Simulation summary

At the r²SCAN level, Al4CO4 (space group Cmc2_1, No. 36) shows a largest linear electro-optic coefficient of 0.40 pm/V.

According to r²SCAN, GaAl2N3 (space group Cc) has a largest linear electro-optic coefficient of 0.47 pm/V, a max. electro-optic FOM (n³r) of 4.75 pm/V and a largest electro-optic n³r normalised to the permittivity along the field of 0.55 pm/V.